First-principles data

Q: What does transition-state theory on rev-vdW-DF2//r²SCAN+rVV10 give for the reaction C8H11O3Si* + H* → C8H12O3Si at a full inhibitor layer of trimethoxy(phenyl)silane (bound by SiPh(OMe)3 + H* → SiC8H11O2* + CH4O; 1.8 per nm²) on amorphous Al₂O₃ with 7.2 OH/nm² (cell footprint 1.11 nm²) (remark: r2SCAN+rVV10 missed its lab check on layers' densities and losses; one patch of a glass that a learned potential made; the slab has a lower form)?
A: The Arrhenius activation energy of the forward reaction (250 °C) is 0.47 eV, the log10 of the rate constant of the forward reaction in s⁻¹ (250 °C) is 8.4, the log10 of the reverse rate constant in s⁻¹ (250 °C) is 12.8, the Arrhenius activation energy of desorption of the gaseous product (250 °C) is 1.18 eV and the log10 of the rate constant of desorption of the gaseous product in s⁻¹ (250 °C) is 8.8.

Task: estimate the transition-state theory on optB88-vdW//r²SCAN+rVV10 result for the reaction C8H17S* → C8H16 + SH* at a full inhibitor layer of 1-octanethiol (bound by OctSH → C8H17S* + ½ H2; 5.7 per nm²) on clean Ru(0001) (cell footprint 1.57 nm²) (remark: r2SCAN+rVV10 missed its lab check on layers' densities and losses; with estimated vibrations).
Answer: Arrhenius activation energy of the forward reaction (250 °C) 1.47 eV, log10 of the rate constant of the forward reaction in s⁻¹ (250 °C) -0.9, log10 of the reverse rate constant in s⁻¹ (250 °C) 9.7, Arrhenius activation energy of desorption of the gaseous product (250 °C) 1.49 eV and log10 of the rate constant of desorption of the gaseous product in s⁻¹ (250 °C) 3.9